[rev-vdW-DF2 on r²SCAN+rVV10 geometries] porous low-k organosilicate glass (SiCOH) with two methyl groups per three Si atoms (simulated as Si27C18O45H54), reaction Si-CH3 + NH3 → Si-NH2 + CH4 of one molecule with one Si-CH3 bond, at one 1.84 Å bond picked for a low transition state and for a low product, with the attacked Si bonded to 3 O and 1 C, and the leaving C to 3 H and 1 Si at angles of 111°, 111° and 111° to the bond (remark: barely checked against measurements; the glass is a bond-switching model; probably about 0.2 eV too low, to judge by coupled cluster on molecules): transition-state energy relative to the gas-phase molecule and pristine glass = 1.89 eV, reaction barrier measured from the molecule's most stable state beside the bond = 2.25 eV
[HSE06-D3(BJ)//r²SCAN+rVV10 with a CCSD(T) cluster correction] α-cristobalite SiO2(101) at a single-silanol coverage of 4.9 groups/nm², etch step (*O)3ZrF + HCl(g) → (*O)2ZrClF···*OH (HCl adding across the Zr-O back bond; Zr in place of the reacting Si atom), cell area 1.63 nm² (remark: r2SCAN+rVV10 missed its lab check on barriers): transition-state energy relative to the separated reactants = -0.12 eV, activation energy of the reverse reaction = 0.54 eV
[r²SCAN+rVV10] bare W(110), reaction HfCp(NMe2)3 → C11H22HfN3* + H* (by C-H scission; HfCp(NMe2)3 = (cyclopentadienyl)tris(dimethylamido)hafnium) at a full inhibitor layer of diethyl sulfide (bound by Et2S → C2H5S* + C2H5*; 2.7 per nm²), less one molecule per cell,, 1.48 nm² cell (remark: not checked against measurements; an unconfirmed saddle; the inhibitors move aside, over an unknown barrier): transition-state energy relative to the separated reactants = -0.73 eV, surface reaction barrier starting from the adsorbed state = 0.37 eV, transition-state energy difference between the inhibited and uninhibited surfaces (inhibited − uninhibited, each at its best site) = 2.49 eV
[rev-vdW-DF2//r²SCAN+rVV10] amorphous HfO2 with 6.7×10¹⁴ OH/cm², reaction Hf(NEtMe)4 → HfC12H32N4(H)* (in which the surface's O-H bond parts, with what it took from the surface in brackets; Hf(NEtMe)4 = tetrakis(ethylmethylamido)hafnium) at a full inhibitor layer of trimethoxy(propyl)silane (bound by Si(nPr)(OMe)3 + H* → SiC5H13O2* + CH4O; 2.5 per nm²), surface cell area 1.19 nm² (remark: not checked against measurements; an unconfirmed saddle; one patch of a glass that a learned potential made): transition-state energy relative to the separated reactants = 1.54 eV, surface reaction barrier starting from the adsorbed state = 2.23 eV, transition-state energy difference between the inhibited and uninhibited surfaces (inhibited − uninhibited, each at its best site) = 2.77 eV
[optB88-vdW//r²SCAN+rVV10] Cu2O(100) surface bearing 5.6 bridging OH groups per nm², representing the native oxide of copper, reaction O-H* + MoCl5 → O-MoCl4* + HCl at a full inhibitor layer of bis(dimethylamino)dimethylsilane (bound by SiMe2(NMe2)2 + H* → SiC4H12N* + C2H7N; 1.4 per nm²), less one molecule per cell,, surface cell area 1.43 nm² (remark: not checked against measurements): transition-state energy relative to the separated reactants = -1.95 eV, surface reaction barrier starting from the adsorbed state = 0.53 eV, transition-state energy difference between the inhibited and uninhibited surfaces (inhibited − uninhibited, each at its best site) = -0.23 eV, adsorbed-product state energy with respect to the isolated reactants = -2.40 eV, ΔE, separated reactants → separated products = -2.03 eV
[r²SCAN+rVV10] amorphous TiO2 with 4.1 OH per nm², reaction [C2H3O2]* + HfCl4 → Cl* + [C2H3O2]HfCl3* at a full inhibitor layer of acetic acid (bound by AcOH + OH* → C2H3O2* + H2O; 4.1 per nm²), less one molecule per cell,, 1.46 nm² cell (remark: not checked against measurements; one patch of a glass that a learned potential made): transition-state energy relative to the separated reactants = -0.34 eV, surface reaction barrier starting from the adsorbed state = 0.85 eV, adsorbed-product state energy with respect to the isolated reactants = -1.39 eV
[rev-vdW-DF2//r²SCAN+rVV10] amorphous Si2N2O with 1.7 NH2, 3.4 OH and 3.4 NH per nm², reaction N-H* + GeCl4 → N-GeCl3* + HCl, 1.18 nm² cell (remark: r2SCAN+rVV10 missed its lab check on barriers; its edge-sharing tetrahedra may be unusually reactive; one patch of a glass that a learned potential made; the slab has a lower form): transition-state energy relative to the separated reactants = 0.06 eV
[r²SCAN+rVV10] bare Mo(110), reaction MoCp2H2 → MoH(C5H5)2* + H* (MoCp2H2 = bis(cyclopentadienyl)dihydridomolybdenum) at a full inhibitor layer of acetylacetone (enol) (bound by Hacac → C5H7O2* + ½ H2; 3.3 per nm²), 1.54 nm² cell (remark: not checked against measurements; a structure isn't fully relaxed; the top may be a constrained point on the way into the layer): transition-state energy relative to the separated reactants = 5.48 eV, transition-state energy difference between the inhibited and uninhibited surfaces (inhibited − uninhibited, each at its best site) = 8.75 eV
[optB88-vdW//r²SCAN+rVV10] amorphous Si3N4, surface groups: 4.3 NH2/nm² + 4.3 NH/nm², reaction N-H* + Hf(MeCp)2Me2 → N-Hf(MeCp)2Me* + CH4 (Hf(MeCp)2Me2 = dimethylbis(methylcyclopentadienyl)hafnium) at a full inhibitor layer of acetylacetone (enol) (bound by Hacac + NH2* → C5H7O2* + NH3; 3.4 per nm²), surface cell area 1.16 nm² (remark: not checked against measurements; from a constrained structure, not a true saddle; its edge-sharing tetrahedra may be unusually reactive; one patch of a glass that a learned potential made; the slab has a lower form): transition-state energy relative to the separated reactants = 7.56 eV, surface reaction barrier starting from the adsorbed state = 8.54 eV, transition-state energy difference between the inhibited and uninhibited surfaces (inhibited − uninhibited, each at its best site) = 7.55 eV
[optB88-vdW//r²SCAN+rVV10] amorphous Al2O3 with 7.2 OH per nm², reaction Mo(CO)6 → Mo(CO)5* + CO at a full inhibitor layer of trichloro(propyl)silane (bound by Si(nPr)Cl3 + H* → SiC3H7Cl2* + HCl; 2.7 per nm²), less one molecule per cell,, 1.11 nm² cell (remark: not checked against measurements; an unconfirmed saddle; one patch of a glass that a learned potential made; the slab has a lower form): transition-state energy relative to the separated reactants = 0.50 eV, surface reaction barrier starting from the adsorbed state = 1.54 eV
[PBE0-D3(BJ) on r²SCAN+rVV10 geometries] amorphous AlN network, reaction Al-N + H2 → Al-H + H-N of one molecule with one Al-N bond, for a single typical 1.9 Å bond, target Al 4-fold coordinated by N, leaving N 4-fold by Al at 112°, 116° and 121° to the bond (remark: barely checked against measurements; a learned potential made the glass; probably about 0.2 eV too low, to judge by coupled cluster on molecules; the search is unsure in glasses with a metal; the attacked bond doesn't fully break): transition-state energy relative to the gas-phase molecule and pristine glass = 2.19 eV, reaction barrier measured from the molecule's most stable state beside the bond = 1.21 eV
[r²SCAN+rVV10] wz-CoO(0001) with 5.7 bridging OH nm⁻², as a model of the native oxide on cobalt, reaction [C4H9S]* + MoCl5 → Cl* + [C4H9S]MoCl4 at a full inhibitor layer of butanethiol (bound by BuSH + OH* → C4H9S* + H2O; 5.7 per nm²), surface cell area 1.40 nm² (remark: not checked against measurements; a higher saddle may lie on the way; from a constrained structure, not a true saddle; its electronic state is in doubt): transition-state energy relative to the separated reactants = 0.97 eV, surface reaction barrier starting from the adsorbed state = 1.72 eV